Simulation summary

Formula & Case & Functional & Remark & Formation energy at +2% (001) biaxial strain relative to the unstrained crystal, charge state -1, Fermi level at the valence band maximum [meV] \\
\hline
rutile SnO$_{2}$ & mercury dopant on a tin site (Hg$_\text{Sn}$), in its lowest form at each charge & hybrid DFT (HSE06) & the supercell may bias an open shell's anisotropy; it may have changed its form; not checked against measurements & -312 \\